Formula; Space group; Theory; Result
K2Cu3P4O12F4; P21/c; r2SCAN+U; "nearest neighbours (P–O) 1.50 Å; nearest neighbours (P–F) 1.57 Å; nearest neighbours (Cu–O) 1.92 Å; nearest neighbours (K–F) 2.70 Å"
Rb2Ti(PO4)2; P-3; r2SCAN; "nearest neighbours (P–O) 1.52 Å; nearest neighbours (Ti–O) 1.95 Å; nearest neighbours (Rb–O) 2.83 Å"
Sc2Zr3Ge4; P21/c; r2SCAN; "mean Bader basin volume (Sc) 12.5 Å³; mean Bader basin volume (Zr) 15.8 Å³; mean Bader basin volume (Ge) 26.2 Å³"
LiGa(NH2)4; P21/c; r2SCAN+rVV10; "electrons per atom (filled shells, H 1s) 0.4; band centre from the valence band top (filled shells, H 1s) -5.53 eV"
Ba2HCl3; Ibam; r2SCAN+rVV10; distance to the next valence band 0.03 eV
Zr4Ir7Ge6; Im-3m; r2SCAN; "nearest neighbours (Ir–Ge) 2.55 Å; nearest neighbours (Zr–Ir) 2.89 Å"
monazite-type bismuth orthophosphate; -; r2SCAN; "mean Bader basin volume (Bi) 16.4 Å³; mean Bader basin volume (P) 2.8 Å³; mean Bader basin volume (O) 13.8 Å³"
Cr2PtN; Pmmn; r2SCAN; "mean Bader charge (Cr) 1.18 e; mean Bader charge (Pt) -0.79 e; mean Bader charge (N) -1.58 e"